Relaxed structures from a DFT study of a regular Al-O bond near the interface of Al2O3 on cation-terminated In0.5Ga0.5As(001)

They can include metastable forms and reference structures, such as a clean host or a free molecule. Learned potentials proposed many of the starting structures, and made any amorphous part.

A reaction's end (Al58As48FGa28H3In28O98), relaxed in r2SCAN:
264
Lattice="11.849 0 0 0 11.7451 0 0.4268 0.5867 31.418" pbc="T T T"
In 6.547 5.622 0.024
In 0.463 0.119 0.06
Ga 9.111 3.135 0.1
O 7.889 10.607 0.12
Ga 2.666 3.311 0.238
In 11.449 6.61 0.275
In 6.147 0.075 0.446
Ga 8.987 9.288 0.837
Ga 2.922 9.188 0.87
As 4.393 4.75 1.511
As 7.659 1.823 1.659
As 10.269 4.721 1.661
As 7.548 7.481 1.738
As 1.686 1.676 1.826
As 1.561 7.482 1.834
As 10.555 10.793 1.884
As 4.441 10.651 2.008
In 0.064 3.234 3.119
In 5.936 3.285 3.076
Ga 9.033 0.384 3.223
Ga 3.125 6.098 3.185
Ga 8.898 6.094 3.238
In 6.017 8.978 3.278
In 0.093 9.132 3.314
Ga 3.02 0.366 3.393
As 1.708 4.652 4.627
As 7.65 10.559 4.621
As 4.473 1.819 4.715
As 10.322 1.859 4.713
As 7.534 4.653 4.688
As 4.35 7.612 4.729
As 10.307 7.593 4.672
As 1.697 10.567 4.789
In 6.05 0.267 6.124
In 0.114 6.147 6.1
Ga 8.972 9.1 6.128
In 11.902 0.331 6.161
Ga 3.054 3.238 6.154
Ga 8.937 3.256 6.177
In 5.993 6.161 6.168
Ga 3.039 9.101 6.222
As 1.683 1.78 7.625
As 7.6 1.759 7.63
As 4.395 4.697 7.637
As 10.345 4.716 7.605
As 1.657 7.621 7.634
As 7.598 7.658 7.614
As 4.43 10.583 7.628
As 10.314 10.573 7.612
Ga 3.045 0.3 9.077
Ga 8.965 0.3 9.086
In 6.005 3.234 9.098
In 11.921 3.237 9.096
Ga 3.031 6.16 9.08
Ga 8.995 6.199 9.055
In 5.999 9.11 9.108
In 11.894 9.094 9.085
As 7.64 4.731 10.516
As 4.402 7.599 10.546
As 1.651 10.574 10.524
As 4.402 1.766 10.558
As 10.33 1.761 10.567
As 1.657 4.731 10.56
As 10.326 7.626 10.591
As 7.6 10.589 10.558
Ga 2.985 9.056 11.947
In 6.04 0.344 12.032
In 11.912 0.269 12.038
Ga 3.029 3.256 11.981
Ga 8.995 3.291 12.008
In 6.071 6.191 12.012
Ga 8.936 9.109 12.021
In 11.934 6.167 12.089
As 4.37 10.53 13.328
As 1.625 1.838 13.448
As 4.479 4.676 13.424
As 7.63 1.869 13.486
As 7.601 7.668 13.543
As 10.287 10.545 13.498
As 10.318 4.721 13.574
As 1.645 7.691 13.551
Ga 2.998 11.992 14.704
Ga 3.147 6.184 14.822
Ga 8.979 0.37 14.902
In 5.957 9.206 14.905
In 5.991 3.238 15.027
In 11.837 3.174 15.063
Ga 9.018 6.261 15.071
In 11.698 8.979 15.075
As 4.513 1.4 16.239
As 2 4.482 16.203
As 1.552 10.68 16.188
As 7.475 10.808 16.329
As 4.453 7.63 16.39
As 7.64 4.674 16.509
As 10.399 1.559 16.569
As 10.389 7.461 16.754
Ga 2.789 9.063 17.479
Ga 8.801 9.166 17.51
Ga 3.158 2.762 17.626
In 6.41 6.574 17.809
Ga 9.06 3.1 17.894
In 0.528 0.403 18.107
O 1.524 7.829 18.178
In 5.862 11.952 18.212
In 1.629 5.783 18.292
O 7.4 8.26 18.395
O 1.633 2.148 18.58
O 7.821 1.819 18.923
O 4.369 3.273 18.942
H 9.812 3.91 18.971
H 7.146 2.5 19.141
O 2.658 9.967 19.117
O 8.719 10.258 19.165
O 3.37 5.816 19.545
O 4.193 0.647 19.574
O 5.634 10.228 19.647
Al 1.153 8.594 19.717
F 6.735 4.149 19.843
O 0.772 4.638 19.804
Al 4.86 4.766 19.771
O 5.789 6.339 19.789
O 11.384 9.297 19.814
Al 7.2 9.364 19.775
O 11.711 11.733 20.011
Al 1.191 2.95 20.097
Al 3.905 10.725 20.145
Al 10.197 10.665 20.147
Al 4.348 2.178 20.598
O 12.035 7.145 20.644
Al 8.075 1.425 20.834
O 11.5 2.502 20.805
O 6.266 1.986 20.891
O 2.432 8.268 20.947
Al 3.235 6.745 21.026
O 9.625 0.507 21.1
O 2.628 2.896 21.112
O 7.218 8.333 21.244
Al 0.535 5.58 21.262
O 4.789 3.974 21.383
Al 6.219 6.844 21.425
Al 10.995 8.414 21.418
O 8.624 3.059 21.471
O 9.608 9.65 21.518
Al 11.464 0.86 21.66
Al 6.752 3.694 21.707
O 3.197 10.592 21.824
Al 10.338 3.304 21.921
O 7.41 11.837 21.944
O 2.206 5.64 22.006
O 4.59 6.946 22.105
O 4.309 1.14 22.189
O 10.998 4.949 22.173
O 6.98 5.465 22.268
O 1.28 0.915 22.414
Al 3.135 4.058 22.45
O 9.901 7.42 22.472
Al 8.497 8.593 22.542
O 0.398 9.133 22.511
Al 2.213 9.209 22.458
Al 6.015 1.055 22.566
Al 9.032 11.43 22.828
Al 2.884 12.059 22.878
O 10.895 11.469 23.069
O 11.05 2.339 23.234
O 6.592 2.704 23.234
Al 10.333 6.038 23.462
O 1.634 3.753 23.612
O 4.188 4.754 23.717
O 2.868 8.099 23.684
Al 1.089 2.068 23.803
Al 3.797 6.557 23.848
O 7.596 7.654 23.831
O 8.569 9.948 23.751
Al 11.879 10.276 23.844
O 8.871 1.157 23.922
Al 7.379 5.922 23.956
O 1.858 10.383 24.095
O 9.024 5.136 24.188
O 6.198 0.489 24.357
O 2.827 1.317 24.373
O 11.792 6.364 24.426
Al 7.362 1.817 24.524
Al 1.207 5.093 24.744
O 5.232 6.799 24.824
Al 10.341 1.66 24.875
Al 8.165 8.902 25.137
Al 2.428 9.019 25.13
O 12.117 1.436 25.226
O 6.855 4.8 25.209
O 11.065 9.55 25.228
Al 5.084 4.722 25.256
O 2.642 5.927 25.285
O 6.359 9.543 25.407
O 9.49 7.547 25.546
Al 8.577 4.129 25.695
Al 11.436 7.77 25.705
O 10.267 3.341 25.774
Al 6.107 11.246 25.829
Al 3.735 1.496 25.887
Al 5.397 8.166 25.935
O 7.853 2.512 26.025
O 4.67 3.061 25.969
O 1.269 8.318 26.229
O 1.05 4.291 26.323
O 3.741 8.796 26.26
O 9.772 12.225 26.254
O 4.603 11.822 26.527
O 8.613 9.674 26.715
Al 10.304 10.493 26.694
Al 0.771 1.043 26.836
O 4.56 5.366 26.944
Al 2.643 5.101 27.035
O 11.165 6.565 27.048
O 2.422 1.497 27.122
Al 11.432 3.651 27.094
Al 9.4 6.645 27.059
O 6.596 7.478 27.105
O 12.124 11.168 27.062
O 8.755 5.03 27.241
O 6.971 12.041 27.201
Al 8.481 1.265 27.335
Al 2.616 8.097 27.619
Al 4.886 3.666 27.74
O 11.573 2.056 27.869
O 1.939 6.448 28
Al 5.624 6.331 28.149
Al 7.648 8.822 28.057
O 3.127 3.805 28.22
O 10.84 9.441 28.208
Al 5.437 12.103 28.344
O 4.186 7.565 28.424
O 4.937 2.09 28.467
O 8.833 2.653 28.511
O 6.305 4.609 28.481
Al 12.126 6.197 28.451
O 8.887 7.446 28.479
O 6.083 9.709 28.47
Al 12.224 10.412 28.623
Al 8.046 4.208 28.713
O 11.753 4.487 28.689
O 1.969 9.521 28.709
Al 3.103 1.952 28.758
O 9.248 12.035 28.8
O 3.731 11.897 29.139
Al 10.562 1.403 29.217
Al 10.014 8.466 29.465
Al 5.209 8.566 29.452
O 8.461 9.489 29.536
O 11.449 7.176 29.683
O 11.753 11.766 29.722
O 6.201 7.112 29.763
Al 3.037 10.477 29.771
Al 8.083 11.152 29.775
O 6.534 12.033 29.825
O 1.736 2.126 29.918
Al 0.648 3.528 30.017
O 8.351 4.739 30.429
O 10.9 2.668 30.566
O 4.189 9.385 30.601
H 4.142 3.252 30.695
O 1.494 4.649 31.064
O 10.483 8.817 31.183
O 2.151 10.793 31.256

A reaction's end (Al58As48FGa28H3In28O98), relaxed in r2SCAN:
264
Lattice="11.849 0 0 0 11.7451 0 0.4268 0.5867 31.418" pbc="T T T"
In 6.542 5.637 0.027
In 0.475 0.111 0.073
Ga 9.107 3.141 0.109
O 7.889 10.597 0.14
Ga 2.675 3.318 0.247
In 11.446 6.617 0.277
In 6.149 0.073 0.465
Ga 2.927 9.178 0.869
Ga 8.993 9.283 0.859
As 4.398 4.757 1.515
As 7.663 1.825 1.663
As 10.273 4.725 1.662
As 7.55 7.481 1.749
As 1.696 1.679 1.831
As 1.563 7.479 1.835
As 10.564 10.792 1.891
As 4.438 10.648 2.01
In 0.071 3.24 3.121
In 5.943 3.291 3.079
Ga 9.041 0.387 3.228
Ga 3.128 6.102 3.191
Ga 8.907 6.094 3.244
In 6.022 8.986 3.283
In 0.106 9.134 3.321
Ga 3.028 0.371 3.399
As 1.711 4.66 4.63
As 7.657 10.566 4.622
As 4.484 1.825 4.717
As 10.33 1.866 4.711
As 7.544 4.653 4.689
As 4.356 7.619 4.728
As 10.317 7.596 4.673
As 1.707 10.573 4.792
In 6.062 0.275 6.131
In 0.124 6.157 6.112
Ga 8.982 9.105 6.127
In 11.913 0.342 6.158
Ga 3.063 3.249 6.153
Ga 8.947 3.259 6.181
In 6.006 6.17 6.161
Ga 3.052 9.112 6.226
As 1.694 1.79 7.618
As 7.614 1.765 7.636
As 4.407 4.714 7.626
As 10.351 4.72 7.607
As 1.673 7.636 7.637
As 7.607 7.664 7.608
As 4.441 10.594 7.632
As 10.327 10.582 7.601
Ga 3.055 0.318 9.078
Ga 8.986 0.301 9.086
In 6.009 3.249 9.087
In 11.939 3.249 9.094
Ga 3.059 6.182 9.081
Ga 8.998 6.202 9.056
In 6.013 9.116 9.107
In 11.911 9.118 9.083
As 1.689 4.744 10.543
As 7.625 4.745 10.517
As 1.662 10.602 10.528
As 4.405 1.795 10.553
As 10.357 1.763 10.56
As 4.418 7.625 10.562
As 10.347 7.632 10.566
As 7.622 10.585 10.55
In 6.052 0.356 11.993
Ga 3.044 3.288 11.997
Ga 8.994 3.287 11.97
In 6.066 6.201 12.044
Ga 2.998 9.095 11.959
Ga 8.963 9.096 12.008
In 11.947 0.303 12.065
In 11.98 6.198 12.056
As 4.386 10.587 13.325
As 7.651 1.846 13.449
As 1.655 1.885 13.487
As 4.457 4.705 13.475
As 10.347 4.731 13.48
As 1.672 7.705 13.547
As 7.646 7.66 13.543
As 10.321 10.533 13.474
Ga 3.079 0.332 14.748
Ga 8.971 0.311 14.867
Ga 3.147 6.229 14.902
In 5.979 9.222 14.852
In 11.795 3.222 15.039
In 6.073 3.282 14.979
Ga 9.11 6.229 15.033
In 11.762 9.014 15.07
As 1.592 10.75 16.18
As 4.561 1.52 16.343
As 1.752 4.699 16.308
As 7.452 10.803 16.304
As 4.535 7.678 16.369
As 10.34 1.572 16.5
As 7.823 4.615 16.46
As 10.432 7.479 16.727
Ga 2.857 2.822 17.404
Ga 2.912 9.141 17.385
H 5.391 4.001 17.479
Ga 8.761 9.119 17.464
In 6.45 6.422 17.744
O 4.921 4.785 17.78
In 0.371 0.442 18.022
Ga 8.888 2.837 18.01
O 1.566 8.024 18.123
In 6.095 0.353 18.32
In 1.236 6.019 18.447
O 7.381 8.18 18.362
O 1.559 2.11 18.571
O 7.829 1.523 18.943
F 3.967 3.127 19.107
H 9.65 3.679 19.062
O 2.794 10.052 19.092
O 8.748 10.173 19.122
O 3.213 5.961 19.536
Al 4.605 4.873 19.571
Al 1.361 8.963 19.59
O 4.342 0.685 19.661
Al 7.231 9.278 19.745
O 5.728 10.235 19.67
O 5.997 5.999 19.801
O 11.515 9.317 19.832
O 0.774 4.553 19.863
O 11.657 11.746 19.967
Al 1.167 2.874 20.125
Al 10.195 10.614 20.129
Al 4.042 10.763 20.162
O 11.945 6.973 20.55
Al 4.343 2.161 20.727
Al 8.016 1.457 20.763
O 11.466 2.465 20.848
O 6.251 2.165 20.927
O 2.341 8.323 20.933
O 9.58 0.476 21.136
Al 3.109 6.789 21.053
O 2.592 2.839 21.189
O 4.755 4.034 21.215
O 7.219 8.228 21.212
Al 0.47 5.49 21.309
Al 11.057 8.323 21.346
Al 6.207 6.737 21.382
O 9.633 9.521 21.421
O 8.559 3.081 21.508
Al 11.423 0.814 21.658
O 3.223 10.596 21.818
Al 6.696 3.679 21.902
O 7.355 11.902 21.937
Al 10.291 3.26 21.959
O 4.558 6.922 22.019
O 2.15 5.643 22.051
O 4.313 1.144 22.272
O 10.954 4.885 22.252
O 1.248 0.87 22.426
O 6.927 5.425 22.356
Al 3.066 4.063 22.452
O 9.932 7.378 22.475
Al 8.527 8.543 22.494
O 0.385 9.065 22.528
Al 2.195 9.228 22.464
Al 6.008 1.05 22.654
Al 8.988 11.483 22.827
Al 2.86 12.03 22.903
O 10.863 11.428 23.058
O 11.019 2.304 23.27
O 6.522 2.686 23.365
Al 10.294 6.019 23.507
O 1.61 3.728 23.627
O 2.89 8.078 23.646
O 4.208 4.708 23.665
O 8.568 9.947 23.675
Al 1.052 2.039 23.81
Al 3.819 6.529 23.805
O 7.626 7.664 23.83
Al 11.841 10.227 23.824
O 8.841 1.166 23.965
Al 7.289 5.964 24.042
O 1.849 10.348 24.07
O 8.965 5.159 24.247
O 2.792 1.274 24.401
O 11.78 6.343 24.446
O 6.201 12.191 24.408
Al 7.34 1.784 24.623
Al 1.2 5.085 24.746
O 5.293 6.777 24.739
Al 10.323 1.665 24.916
Al 8.19 8.919 25.097
Al 2.433 8.976 25.103
Al 5.053 4.637 25.244
O 2.67 5.894 25.246
O 11.056 9.543 25.239
O 12.099 1.438 25.254
O 6.815 4.765 25.255
O 6.369 9.523 25.393
O 9.499 7.548 25.55
Al 8.552 4.131 25.726
Al 11.43 7.758 25.707
O 10.251 3.347 25.798
Al 3.708 1.449 25.909
Al 5.417 8.133 25.894
Al 6.1 11.202 25.878
O 4.642 3.014 25.975
O 7.843 2.512 26.093
O 1.273 8.3 26.212
O 3.754 8.739 26.223
O 1.053 4.29 26.33
O 9.76 12.227 26.285
O 4.59 11.786 26.555
O 8.608 9.681 26.693
Al 10.304 10.491 26.701
Al 0.757 1.038 26.859
O 4.554 5.346 26.916
Al 2.644 5.086 27.035
O 2.411 1.478 27.15
Al 11.432 3.653 27.107
Al 9.398 6.641 27.06
O 11.162 6.558 27.057
O 6.589 7.454 27.085
O 12.117 11.161 27.069
O 6.966 12.033 27.225
O 8.742 5.033 27.266
Al 8.476 1.261 27.385
Al 2.621 8.083 27.607
Al 4.882 3.65 27.747
O 11.564 2.057 27.885
O 1.937 6.439 27.984
Al 7.642 8.824 28.038
Al 5.618 6.319 28.138
O 3.129 3.798 28.225
O 10.831 9.443 28.215
O 4.181 7.546 28.42
O 6.064 9.698 28.437
Al 5.431 12.088 28.37
O 4.936 2.077 28.477
O 6.289 4.601 28.488
Al 12.127 6.196 28.458
O 8.88 7.455 28.469
O 8.823 2.654 28.554
Al 12.222 10.405 28.63
Al 8.035 4.209 28.735
O 11.759 4.487 28.7
O 1.972 9.512 28.695
Al 3.102 1.945 28.779
O 9.249 12.037 28.834
Al 10.569 1.404 29.244
O 3.727 11.892 29.162
Al 5.205 8.557 29.438
Al 10.002 8.468 29.467
O 8.441 9.489 29.526
O 6.206 7.11 29.748
O 11.449 7.182 29.683
O 11.763 11.763 29.728
Al 3.033 10.462 29.772
Al 8.086 11.148 29.801
O 6.528 12.011 29.845
O 1.734 2.127 29.931
Al 0.65 3.531 30.035
O 8.343 4.751 30.443
O 10.905 2.672 30.584
O 4.191 9.373 30.593
H 4.141 3.255 30.695
O 1.504 4.656 31.069
O 10.472 8.818 31.182
O 2.144 10.771 31.255

A reaction's end (Al58As48FGa28H3In28O98), relaxed in HSE06:
264
Lattice="11.849 0 0 0 11.7451 0 0.4268 0.5867 31.418" pbc="T T T"
In 6.519 5.628 0.031
In 0.488 0.108 0.074
Ga 9.089 3.13 0.078
O 7.867 10.592 0.116
Ga 2.659 3.305 0.234
In 11.425 6.611 0.276
In 6.144 0.061 0.453
Ga 8.967 9.277 0.828
Ga 2.925 9.177 0.855
As 4.394 4.735 1.52
As 7.649 1.815 1.657
As 10.261 4.71 1.654
As 7.533 7.47 1.747
As 1.683 1.676 1.834
As 1.547 7.481 1.828
As 10.55 10.779 1.874
As 4.443 10.636 2.013
In 0.053 3.23 3.119
In 5.937 3.275 3.08
Ga 9.031 0.377 3.217
Ga 3.115 6.093 3.179
Ga 8.896 6.084 3.238
In 6.013 8.97 3.286
In 0.087 9.128 3.312
Ga 3.02 0.357 3.394
As 1.696 4.649 4.625
As 7.643 10.555 4.62
As 4.474 1.812 4.717
As 10.322 1.851 4.711
As 7.527 4.646 4.69
As 4.346 7.603 4.729
As 10.307 7.588 4.671
As 1.686 10.561 4.788
In 6.046 0.261 6.124
In 0.109 6.143 6.1
Ga 8.968 9.095 6.127
In 11.897 0.326 6.16
Ga 3.047 3.234 6.152
Ga 8.934 3.25 6.177
In 5.987 6.154 6.167
Ga 3.033 9.095 6.22
As 1.672 1.776 7.624
As 7.59 1.754 7.63
As 4.394 4.692 7.636
As 10.344 4.712 7.604
As 1.647 7.616 7.635
As 7.587 7.653 7.612
As 4.428 10.578 7.626
As 10.314 10.571 7.612
Ga 3.039 0.296 9.075
Ga 8.96 0.296 9.086
In 6 3.231 9.095
In 11.917 3.235 9.094
Ga 3.026 6.156 9.08
Ga 8.989 6.196 9.055
In 5.994 9.106 9.105
In 11.89 9.094 9.084
As 7.629 4.727 10.517
As 4.401 7.598 10.546
As 1.643 10.573 10.526
As 4.4 1.765 10.555
As 10.328 1.761 10.565
As 1.647 4.728 10.561
As 10.323 7.628 10.588
As 7.587 10.587 10.557
Ga 2.98 9.054 11.949
In 6.031 0.342 12.03
In 11.907 0.274 12.034
Ga 3.025 3.252 11.982
Ga 8.989 3.288 12.007
In 6.062 6.187 12.01
Ga 8.929 9.109 12.019
In 11.929 6.171 12.084
As 4.365 10.535 13.331
As 4.477 4.673 13.426
As 1.615 1.836 13.451
As 7.616 1.867 13.485
As 7.588 7.668 13.538
As 10.284 10.553 13.494
As 10.314 4.728 13.567
As 1.635 7.69 13.551
Ga 2.983 11.987 14.715
Ga 3.143 6.183 14.824
Ga 8.972 0.374 14.903
In 5.953 9.211 14.898
In 5.991 3.243 15.028
In 11.839 3.192 15.051
Ga 9.008 6.264 15.066
In 11.695 8.993 15.066
As 4.511 1.405 16.239
As 2.001 4.479 16.213
As 1.536 10.682 16.209
As 7.471 10.801 16.333
As 4.448 7.639 16.38
As 7.628 4.684 16.511
As 10.389 1.595 16.552
As 10.393 7.465 16.734
Ga 2.78 9.056 17.49
Ga 8.799 9.151 17.512
Ga 3.159 2.758 17.645
In 6.39 6.58 17.808
Ga 9.055 3.12 17.914
In 0.484 0.445 18.083
O 1.527 7.814 18.197
In 5.83 11.91 18.189
In 1.637 5.773 18.308
O 7.395 8.251 18.394
O 1.631 2.148 18.591
O 7.857 1.838 18.943
O 4.367 3.272 18.957
H 9.836 3.953 18.956
O 2.693 9.947 19.123
H 7.159 2.488 19.162
O 8.731 10.234 19.162
O 4.214 0.639 19.579
O 3.368 5.809 19.561
O 5.647 10.226 19.646
Al 1.156 8.575 19.735
O 0.779 4.634 19.817
Al 4.858 4.76 19.791
O 5.784 6.33 19.786
O 11.402 9.295 19.839
Al 7.208 9.353 19.774
F 6.737 4.151 19.861
O 11.692 11.738 19.98
Al 1.201 2.947 20.113
Al 3.918 10.72 20.154
Al 10.201 10.652 20.151
Al 4.362 2.174 20.606
O 12.036 7.136 20.655
Al 8.088 1.429 20.845
O 11.51 2.496 20.82
O 6.277 1.987 20.895
Al 3.233 6.739 21.039
O 2.435 8.263 20.959
O 9.629 0.497 21.104
O 2.638 2.89 21.125
O 7.22 8.322 21.242
Al 0.536 5.574 21.273
O 4.793 3.966 21.397
Al 6.22 6.833 21.422
Al 11.001 8.407 21.429
O 8.638 3.057 21.482
O 9.608 9.634 21.514
Al 11.469 0.845 21.647
Al 6.761 3.69 21.711
O 3.201 10.594 21.827
Al 10.349 3.297 21.934
O 2.205 5.635 22.016
O 7.423 11.847 21.954
O 4.594 6.939 22.104
O 4.323 1.131 22.192
O 11.002 4.945 22.186
O 6.983 5.464 22.272
O 1.282 0.914 22.413
Al 3.137 4.058 22.459
O 9.903 7.414 22.476
Al 8.499 8.585 22.541
O 0.404 9.119 22.521
Al 2.217 9.212 22.463
Al 6.028 1.057 22.571
Al 9.044 11.427 22.826
Al 2.89 12.066 22.875
O 10.91 11.456 23.049
O 6.611 2.697 23.233
O 11.056 2.344 23.252
Al 10.333 6.038 23.472
O 1.64 3.749 23.619
O 4.189 4.761 23.722
O 2.877 8.098 23.681
O 8.577 9.942 23.742
Al 1.082 2.066 23.8
O 7.599 7.655 23.836
Al 11.886 10.27 23.841
O 8.896 1.143 23.93
Al 3.802 6.559 23.85
Al 7.382 5.923 23.958
O 1.861 10.373 24.091
O 9.024 5.142 24.2
O 6.216 0.491 24.364
O 2.829 1.312 24.374
O 11.791 6.362 24.432
Al 7.387 1.809 24.514
Al 1.21 5.094 24.743
O 5.232 6.807 24.828
Al 10.342 1.676 24.897
Al 8.173 8.908 25.134
Al 2.43 9.011 25.123
O 12.118 1.447 25.232
O 6.851 4.806 25.208
O 11.074 9.559 25.232
Al 5.081 4.736 25.261
O 2.642 5.929 25.282
O 6.368 9.556 25.417
O 9.498 7.556 25.544
Al 8.574 4.139 25.707
Al 11.437 7.775 25.706
O 10.269 3.355 25.794
Al 6.122 11.26 25.843
Al 3.737 1.509 25.888
Al 5.402 8.176 25.936
O 7.868 2.515 26.004
O 4.658 3.079 25.975
O 1.273 8.321 26.226
O 9.779 0.496 26.278
O 1.049 4.304 26.326
O 3.743 8.804 26.252
O 4.622 11.851 26.534
O 8.624 9.684 26.706
Al 10.312 10.504 26.692
Al 0.775 1.055 26.837
O 4.55 5.381 26.944
Al 2.639 5.112 27.032
O 2.425 1.504 27.122
Al 11.438 3.661 27.103
O 11.163 6.579 27.053
Al 9.399 6.662 27.058
O 6.596 7.491 27.109
O 12.129 11.183 27.063
O 8.738 5.057 27.242
O 6.983 12.057 27.217
Al 8.485 1.298 27.352
Al 2.623 8.106 27.61
Al 4.871 3.687 27.741
O 11.582 2.066 27.878
O 1.942 6.461 27.997
Al 5.617 6.349 28.147
Al 7.658 8.84 28.051
O 3.117 3.819 28.219
O 10.853 9.457 28.206
Al 5.443 12.141 28.346
Al 12.13 6.209 28.45
O 4.19 7.582 28.416
O 4.931 2.117 28.475
O 8.764 2.69 28.497
O 6.281 4.636 28.484
O 8.891 7.466 28.477
O 6.102 9.714 28.478
Al 0.394 10.414 28.611
Al 8.016 4.239 28.713
O 11.759 4.5 28.692
O 1.985 9.536 28.697
Al 3.102 1.967 28.756
O 9.256 12.081 28.833
O 3.74 11.913 29.134
Al 10.62 1.372 29.235
Al 5.217 8.575 29.443
Al 10.021 8.482 29.456
O 8.482 9.52 29.514
O 11.465 7.192 29.683
O 11.787 11.756 29.728
O 6.188 7.116 29.771
Al 3.054 10.49 29.759
Al 8.078 11.172 29.768
O 6.53 12.053 29.833
O 1.734 2.128 29.919
Al 0.646 3.529 30.016
O 8.322 4.753 30.437
O 10.893 2.67 30.554
O 4.195 9.391 30.589
H 4.141 3.247 30.692
O 1.489 4.638 31.07
O 10.46 8.799 31.185
O 2.171 10.799 31.246
